{"compound": "O_i near the HfO2/GaN(0001) interface", "system": "0.5 Å into the GaN from interface 1, the Ga face, (0001), of GaN against HfO2, bonded to 4 Ga at charge +1, bonded to 1 Ga + 1 Hf + 1 N at charge 0", "method": "HSE06", "remark": "one site in one model; includes a wider rearrangement of the stack; the defect moves or rebonds away from this site; its depth differs with its charge; this method missed its lab check; includes rebonding", "ε_vert(+1→0) − E_VBM(GaN) [eV]": 3.35, "E_relax after vertical transition (+1 → 0) [eV]": 1.93, "configuration-coordinate difference ΔQ between the +1 and 0 charge states [amu^½ Å]": 18.8}
{"compound": "a Ga vacancy near the interface of SiO2 on the polar faces of GaN", "system": "1.2 Å into the GaN from interface 2, the N face, (000-1), of GaN against SiO2, at a site bonded to 4 N", "method": "HSE06", "remark": "one site in one model; one charge is only metastable; includes a wider rearrangement of the stack; not converged with the cell's size; this method missed its lab check; includes rebonding", "ε_vert(+4→+3) − E_VBM(GaN) [eV]": 0.55, "E_relax after vertical transition (+4 → +3) [eV]": 1.04, "configuration-coordinate difference ΔQ between the +4 and +3 charge states [amu^½ Å]": 11.4}